{"formula": "splitting of an adsorbed C2H2 molecule into 2 CH adspecies on Al/Ni-terminated NiAl(110)", "xc": "rev-vdW-DF2", "remark": "not checked against measurements", "ΔE_rxn (species adsorbed separately) [eV]": 0.52}
{"formula": "isolated neutral Ca–Cd atom pair", "case": "lowest electronic state found, relative to the separate atoms", "xc": "scalar-relativistic ωB97M-V", "remark": "not checked against measurements", "interatomic potential energy U(r) at r = 0.25 Å [eV]": 9947.2, "interatomic potential energy U(r) at r = 0.3 Å [eV]": 6606.4, "interatomic potential energy U(r) at r = 0.35 Å [eV]": 4447.6, "interatomic potential energy U(r) at r = 0.4 Å [eV]": 3119.7, "interatomic potential energy U(r) at r = 0.45 Å [eV]": 2261.0, "interatomic potential energy U(r) at r = 0.5 Å [eV]": 1682.4}
{"formula": "a free-standing (101) film of 8 cation layers cut from polar orthorhombic (Pca21) HfO2", "case": "polar axis c, with 2 × (OH⁻ added on the positive face and H⁺ added on the negative face) per 36 Å² cell", "xc": "r²SCAN+rVV10", "remark": "the same calculation in HSE06 missed its lab check; sensitive to the arrangement of H; the k-mesh can miss a band edge", "ionisation energy I from bulk E_v at the surface with positive bound charge [eV]": 5.39, "IE from the bulk valence band edge (P⁻ face) [eV]": 5.39}
{"formula": "Zn and V co-doped wurtzite AlN (25% and 12.5% of cation sites, respectively)", "case": "stress-free, one quasi-random Al30Zn12V6N48 cell", "xc": "DFT (r2SCAN)", "remark": "not checked against measurements", "a-axis lattice constant [Å]": 3.154, "lattice parameter c [Å]": 5.057}
{"formula": "β-zirconium monosilicide", "sg": "Cmcm", "case": "averaged over orientations, single crystal with fully diffuse surfaces", "xc": "r²SCAN + a Boltzmann size-effect model", "remark": "not checked against measurements; its bulk resistivity comes from a calculation that missed its lab check", "thin-film resistivity at 295 K and 5 nm thickness [μΩ·cm]": 35.2, "thin-film resistivity at 295 K and 10 nm thickness [μΩ·cm]": 24.8, "thin-film resistivity at 295 K and 20 nm thickness [μΩ·cm]": 19.0, "thin-film resistivity at 295 K and 50 nm thickness [μΩ·cm]": 15.3}
{"formula": "non-crystalline SiBCN with 8 atom % H (represented by Si28B24N54C8H10)", "case": "reaction B-C + HF → B-F + H-C of one molecule with one B-C bond, at one 1.55 Å bond picked for a low transition state, with the attacked B bonded to 2 N and 1 C, and the leaving C to 3 B and 1 Si at angles of 93°, 99° and 105° to the bond", "xc": "r²SCAN on r²SCAN+rVV10 geometries", "remark": "not checked against measurements; the glass is a bond-switching model; this glass's gap and easiest reactions may be those of defects", "E(pre-reaction complex) − E(empty glass) − E(free molecule) [eV]": -0.70}
{"formula": "the aqueous oxidation of the Ge-H bond of Ge(SiH3)F2-H (a cluster model of SiGe) by peracetic acid", "case": "3 further explicit waters, etchant at 1 mol/L, an alternative to the lowest path found, multistep oxidation", "xc": "PBE0-D3(BJ)/SMD//B3LYP-D4", "remark": "this method missed its lab check; rough, as a constrained structure stands in for a saddle; ωB97M-V's barriers for Ge and SiGe are far above those from measured etch rates", "overall free-energy barrier ΔG‡ (25 °C, largest climb from the reactants or any earlier minimum) [kJ/mol]": 104.8}
{"formula": "H2S/SiO2 (single molecule on a pristine free-standing hexagonal bilayer)", "case": "in its physisorption well", "xc": "r²SCAN+rVV10", "vertical distance from the center of mass (COM) to the sheet's midplane [Å]": 4.94, "angle between the line from the molecule's S to the mean of its H and the normal that points away from the sheet [degrees]": 151, "Bader net charge Q_mol on the molecule [e]": 0.00, "min. r(H_mol···O_sheet) [Å]": 2.52, "min. r(H_mol···Si_sheet) [Å]": 3.32, "longest S-H bond length in the molecule [Å]": 1.340}
{"formula": "polar Pca2₁ phase of Hf0.75Zr0.25O2 with 12.5 cat.% La and compensating vacancies on 3.12% of O sites", "case": "stress-free, one quasi-random Hf21Zr7La4O62 cell, single domain, axis 1 the long one and 3 along the polarization as counted from fluorite", "xc": "DFT (PBEsol)", "remark": "not checked against measurements", "piezoelectric stress constant e31 [C/m²]": -1.17, "piezoelectric stress constant e32 [C/m²]": -1.51, "piezoelectric stress constant e15 [C/m²]": 0.10, "piezoelectric stress constant e24 [C/m²]": 0.53}
{"formula": "amorphous Al2O3 with 7.2 OH per nm²", "case": "reaction O-H* + Mo(NMe2)4 → O-Mo(NMe2)3* + HNMe2 (Mo(NMe2)4 = tetrakis(dimethylamido)molybdenum) at a full inhibitor layer of bis(dimethylamino)dimethylsilane (bound by SiMe2(NMe2)2 + H* → SiC4H12N* + C2H7N; 1.8 per nm²), 1.11 nm² cell", "xc": "r²SCAN+rVV10", "remark": "not checked against measurements; from a constrained structure, not a true saddle; one patch of a glass that a learned potential made; the slab has a lower form", "transition-state energy relative to the separated reactants [eV]": 0.29, "activation energy from the adsorbed state [eV]": 0.91, "shift of the transition-state energy by the inhibitor, inhibited less uninhibited surface, each at its best site [eV]": 1.44}
{"formula": "wurtzite GaN", "sg": "P63mc", "case": "Mn on Ga's site, net spin 3 μB at charge +1 and 4 μB at charge 0", "xc": "DFT (r2SCAN)", "remark": "this method missed its lab check", "(0/+1) donor level above the valence band [eV]": 0.81, "(0/+1) donor level below the conduction band [eV]": 1.55}
{"formula": "reaction AlCpCl* → AlCl* + (Cp)* on Al-terminated γ-TiAl(110)", "xc": "r²SCAN+rVV10//rev-vdW-DF2", "remark": "the same calculation in rev-vdW-DF2 missed its lab check; the saddle has no imaginary mode on a rigid slab; the slab's lower magnetic state isn't used", "activation energy from the adsorbed reactant [eV]": 0.44}
{"formula": "(111)-oriented TiN with O on every N site of the next growth layer and H attached to one of every three such O atoms", "case": "Hf atom (in C6H18HfN3; bonded to 3 N, and to O of the surface) of the adsorbed product of the step O-H* + Hf(NMe2)4 → O-Hf(NMe2)3* + HNMe2, coverage 1.08 per nm²", "xc": "RPBE ΔSCF on r²SCAN+rVV10 geometries", "remark": "its lab check passed, but had no case like this; an idealized termination; its calibration, in a metal, may not carry over; the product may have lower forms; the hole is probably overscreened in this small cell; less sure for a transition metal in a compound", "Fermi-referenced Hf 4f7/2 XPS binding energy calibrated to a single measured peak [eV]": 15.91}
{"formula": "acetylacetone (enol) adsorbed on Si(111), with one H on each top Si atom", "case": "coverage 0.87 per nm², intact", "xc": "r²SCAN+rVV10", "remark": "at best metastable, as a reacted form is lower in r2SCAN+rVV10", "adsorption-induced deformation energy of the surface [eV]": 0.01, "energy cost of distorting the adsorbate from its free geometry to its adsorbed geometry [eV]": 0.00, "interaction energy of the deformed adsorbate and surface [eV]": -0.35, "nonlocal dispersion contribution to the adsorption energy [eV]": -0.27}
{"formula": "process e⁻ + Pt(PF3)3 → Pt(PF3)2 + PF3⁻ (dissociative attachment, gas phase)", "xc": "B2GP-PLYP-D3(BJ)//ωB97X-D3(BJ)", "remark": "not checked against measurements", "0 K thermochemical limit for the reaction [eV]": 1.76}
{"formula": "gas-phase dissociation Si(OH)(OtBu)2⁻ → Si(OH)(OtBu) + OtBu⁻", "xc": "ωB97M-V//ωB97X-D3(BJ)", "remark": "not checked against measurements", "0 K dissociation energy [eV]": 2.43}
{"formula": "β-Si3N4(0001) surface terminated with 6.0 NH2 and 6.0 NH per nm²", "case": "band of the symmetric N-H stretch of hydrogen-bonded NH2 bonded to Si (one mode per cell) at the reacting site after the step N-H* + Hf(MeCp)2Me(OMe) → N-Hf(MeCp)2(OMe)* + CH4, 1.5 nm² cell", "xc": "DFT (PBEsol)", "remark": "not checked against measurements; the product may have lower forms; rough, from few k-points", "in-plane IR intensity per cell (x + y) [km/mol]": 440}
{"formula": "nitrogen-doped polar orthorhombic Hf0.5Zr0.5O2 (space group Pca2_1), N on 6.25% of anion sites, compensating V_O on 3.12% of O sites", "case": "stress-free, one quasi-random Hf16Zr16O58N4 cell, single domain, axis 1 the long one and 3 along the polarization as counted from fluorite", "xc": "r²SCAN+rVV10", "remark": "not checked against measurements", "C11 [GPa]": 360, "C22 [GPa]": 426, "C33 [GPa]": 420, "C23 [GPa]": 143, "C13 [GPa]": 109, "C12 [GPa]": 146}
{"formula": "a-In-Zn-O (cation ratio In:Zn = 2:1)", "case": "O atom (bonded to 2 In and 2 Zn; 3.69 Å from the defect) at an O vacancy (charge +2; the missing O was bonded to 3 In and 1 Zn; nearest metals Zn at 1.9 Å, In at 2.1 Å, In at 2.4 Å, In at 2.9 Å and In at 3.3 Å)", "xc": "DFT (r2SCAN)", "remark": "not checked against measurements; a learned potential made the glass; includes a lasting rearrangement of the glass; without the cell's charged background, about 0.2 eV higher per unit of positive charge; with the core hole its sign may differ", "O 1s BE shift (initial state only) vs. mean O BE of the defect-free film [eV]": 0.31, "initial-state oxygen 1s core-electron binding energy minus that of the same atom without the defect [eV]": 0.24}
{"formula": "cyclo[C(CH(CH3)2)CH(O)CHC(CH3)CHCH]* + O* → cyclo[C(CH(CH3)2)CH(O)CHC(CH2)CHCH]* + OH* on Ru(0001)", "xc": "r²SCAN+rVV10//rev-vdW-DF2", "remark": "not checked against measurements", "ΔE_rxn (species adsorbed separately) [eV]": 0.13}
{"formula": "the gas-phase dissociation ZnMe2(NCMe)⁺ → ZnMe(NCMe)⁺ + CH3", "case": "NCMe: acetonitrile", "xc": "ωB97M-V//ωB97X-D3(BJ)", "remark": "not checked against measurements", "0 K dissociation energy [eV]": 0.37}
{"formula": "gas-phase ion-pair formation e⁻ + SiMe3(nPr) → SiMe3⁺ + nPr⁻ + e⁻", "xc": "CCSD(T)//ωB97X-D3(BJ)", "remark": "not checked against measurements", "0 K thermochemical limit for the reaction [eV]": 10.10}
{"formula": "oxygen-vacancy–hydrogen complex near the amorphous SiO2/amorphous InGaZnO4 interface (model no. 2)", "case": "0.5 Å into the amorphous InGaZnO4 from interface 1", "xc": "hybrid DFT (HSE06)", "remark": "one site in one model; includes a wider rearrangement of the stack; not checked against measurements", "energy gain on capture of a free H atom (positive if bound) without change of the charge state +1 [eV]": 3.35}
{"formula": "2H-tungsten diselenide", "case": "N substitutional on Se, 2H polytype, at the measured lattice, charge -1, atom: W with 1 N at 2.02 Å and 5 Se at 2.54 to 2.55 Å, 2.0 Å from the defect", "xc": "r²SCAN ΔSCF", "remark": "such values missed their lab check, which had only other elements", "W 4f binding energy shift with respect to the pristine bulk [eV]": -0.28, "W 4f initial-state CLS vs. defect-free bulk [eV]": -0.32, "final-state contribution to the W 4f core-level shift relative to the perfect crystal [eV]": 0.04}
{"formula": "cubic diamond (carbon)", "case": "O at a substitutional site, neutral, 2 unpaired electrons, 1e20 defects/cm³", "xc": "HSE06 (partly with r²SCAN force constants) + T-matrix and Boltzmann transport", "remark": "the same calculation in r2SCAN missed its lab check; leaves out scattering by the defect's spin or reorientation; from a small supercell, whose images affect the defect strongly", "mean inverse phonon lifetime at 4 THz from defect-induced force-constant changes alone [ns⁻¹]": 0.26, "mean inverse phonon lifetime at 6 THz from defect-induced force-constant changes alone [ns⁻¹]": 1.5, "mean inverse phonon lifetime at 8 THz from defect-induced force-constant changes alone [ns⁻¹]": 5.7, "mean inverse phonon lifetime at 12 THz from defect-induced force-constant changes alone [ns⁻¹]": 61, "mean inverse phonon lifetime at 16 THz from defect-induced force-constant changes alone [ns⁻¹]": 160, "mean inverse phonon lifetime at 24 THz from defect-induced force-constant changes alone [ns⁻¹]": 100}
{"formula": "hydroxylated monoclinic ZrO2(-111), with 4.5 bridging OH per nm²", "case": "reaction [C2H5O]* + HfCl4 → Cl* + [C2H5O]HfCl3* at a full inhibitor layer of ethanol (bound by EtOH + OH* → C2H5O* + H2O; 4.5 per nm²), 1.33 nm² cell", "xc": "optB88-vdW//r²SCAN+rVV10", "remark": "not checked against measurements; from a constrained structure, not a true saddle", "transition-state energy relative to the separated reactants [eV]": -0.51}
{"formula": "gas-phase reaction e + W(O)H2 → WH2 + O⁺ + 2e", "xc": "r²SCAN-D4//ωB97X-D3(BJ)", "remark": "not checked against measurements", "0 K thermochemical limit for the reaction [eV]": 21.35}
{"formula": "*CH3CCCCH3 → *CH3CCCCH2 + *H over Mo(110)", "xc": "r²SCAN+rVV10//rev-vdW-DF2", "remark": "not checked against measurements", "ΔE_rxn (species adsorbed separately) [eV]": -0.15}
{"formula": "the gas-phase reaction YCp3(PH3) → YCp3 + PH3", "xc": "PBE0-D3(BJ)", "Y-P bond distance to the departing ligand in the reactant complex [Å]": 2.865, "cumulative Wiberg-Mayer bond order of the leaving ligand to the remaining fragment": 0.45, "relaxed force constant of the breaking bond [N/m]": 54, "sum of Bader atomic charges over the leaving ligand in the reactant [e]": 0.02, "electronic dissociation energy to unrelaxed fragments [kJ/mol]": 70}
{"formula": "Cu(111) (clean surface)", "case": "reaction Mo(NtBu)2(NMe2)2 → Mo(NtBu)2(NMe2)* + NMe2* (Mo(NtBu)2(NMe2)2 = bis(tert-butylimido)bis(dimethylamido)molybdenum), 1.48 nm² cell", "xc": "r²SCAN+rVV10", "Bader charge of the reacting Cu atom at the transition state [e]": 0.22, "Bader charge of the reacting Mo atom at the transition state [e]": 1.88, "Bader charge of the reacting N atom at the transition state [e]": -1.06}
{"formula": "breaking of the silicon-silicon bond in Si(SiH3)(OH)F-SiH3 (a molecular model of silicon) by HF under aqueous conditions", "case": "3 further explicit waters, etchant at 1 mol/L, associative path", "xc": "LC-ωPBE-D3(BJ)/SMD//B3LYP-D4", "remark": "this method missed its lab check", "reactant-complex free energy at 25 °C, referenced to the free reactants [kJ/mol]": 17.7, "ΔG‡(TS1) relative to separated reactants (Si–F formation + 2 H transfers, 25 °C) [kJ/mol]": 32.5, "Gibbs free energy of the first intermediate (adduct) relative to the separated reactants at 25 °C [kJ/mol]": 25.7, "ΔG(TS2, Si–Si cleavage) vs. separated reactants at 25 °C [kJ/mol]": 90.6, "G_rel of intermediate 2 after bond scission and attachment of a new group to the center (25 °C, reference: separated reactants) [kJ/mol]": 75.9, "product-complex free energy at 25 °C, referenced to the free reactants [kJ/mol]": -96.1}
{"formula": "the reaction CHCCCHCHC* → CCHCHC* + CHC* on Ir(211)", "xc": "optB88-vdW//rev-vdW-DF2", "remark": "the same calculation in rev-vdW-DF2 missed its lab check", "activation energy from the adsorbed reactant [eV]": 1.15}